Calculated properties

Within DFT-r2SCAN, CaCO3 (P-1) is found to have a conduction-band effective mass of 1.70 mₑ.

Within r²SCAN+U, Na2CeCoF8 (P2/m) is found to have a conduction-band effective mass of 17.00 mₑ.

Within DFT-r2SCAN, La2AgCuO2S2 (P-4m2) is found to have a conduction-band effective mass of 0.43 mₑ.

Bi2OSe2 (P4/nmm) was studied in r²SCAN+rVV10, where its conduction-band effective mass equals 0.22 mₑ.

Bi3HfNbO9 (P21) was studied in DFT-r2SCAN, where its conduction-band effective mass equals 0.82 mₑ.

RuOsP4 (P2/m) was studied in DFT-r2SCAN, where its conduction-band effective mass equals 0.78 mₑ.

Ba2CaAl2As4 (C2/m) was studied in r²SCAN+rVV10, where its conduction-band effective mass equals 0.32 mₑ.

Sr3SnTe4 (P4/mmm) was studied in r²SCAN+rVV10, where its conduction-band effective mass equals 0.20 mₑ.